compound, symmetry, method, formation energy per atom [eV per atom]
tetragonal ordered Na0.5Li0.5Cl, No. 141, r²SCAN0, -2.10
tetragonal CsSc2F7, No. 140, DFT-r2SCAN, -4.04
orthorhombic Na2SnF6, No. 70, DFT-r2SCAN, -2.91
YNi5GeSi2, Cmcm, DFT-r2SCAN, -0.63
Sr2Pd2Sn, Fdd2, DFT-r2SCAN, -0.79
chalcopyrite GaAs0.5P0.5, -, DFT-r2SCAN, -0.49
BaMg4GeSb2, R-3m, HSEsol, -0.69
tetragonal Pt2CuAl, No. 123, DFT-r2SCAN, -0.75